{"compound": "slab model of the monoclinic Hf0.5Zr0.5O2 (-111) surface (P21/c, free-standing, 6 cation layers)", "system": "Hf and Zr in alternate planes, with 2 H2O taken up on each face, doped with 2 Y for Hf and 1 O vacancy per 44 Å² cell, dopants in the second cation layer at the face with the higher vacuum level before doping", "method": "r2SCAN+rVV10", "remark": "not checked against measurements", "energy of solution of cubic bixbyite Y2O3 with formation of monoclinic HfO2 [eV per Y]": 0.546}
{"compound": "a free-standing (110) film of 6 cation layers cut from rutile (P42/mnm) TiO2", "system": "2×1 cell, bare, doped with 2 Y for Ti and 1 O vacancy per 38 Å² cell, dopants in the outermost cation layer", "method": "PBEsol on r2SCAN+rVV10 geometries", "remark": "not checked against measurements; includes a lasting rearrangement of the host", "solution energy (taking up bixbyite Y2O3 and giving off rutile TiO2) [eV per Y]": 0.346, "ΔE_vac(doped) − ΔE_vac(undoped) with ΔE_vac taken as dopant-side face minus far face [eV]": -0.57}
{"compound": "polar o-phase (Pca21) HfO2 (100) film with 6 layers of metal ions and vacuum on both sides", "system": "polarization along c, 1×2 supercell of 51 Å², unpassivated, 1 Y on Hf sites plus 1 H_i, dopants in the first subsurface cation layer", "method": "LDA on r2SCAN+rVV10 geometries", "remark": "not checked against measurements; includes a move of the H to the surface", "solution energy for uptake of bixbyite Y2O3 and H2O and release of monoclinic HfO2 [eV per Y]": -1.051, "ΔE_vac(doped) − ΔE_vac(undoped) with ΔE_vac taken as dopant-side face minus far face [eV]": -1.51}
{"compound": "free-standing (0001) film of 6 cation layers cut from hexagonal (P-3m1) La2O3", "system": "1 substitutional Y on La sites per 53 Å² cell, first cation layer, no adsorbates, 2×2 in-plane supercell, hkl relative to a 3.9 Å × 3.9 Å × 6.1 Å cell", "method": "one-shot HSE06 on r2SCAN+rVV10 orbitals and geometries", "remark": "not checked against measurements", "solution energy (taking up bixbyite Y2O3 and giving off hexagonal La2O3) [eV per Y]": 0.738}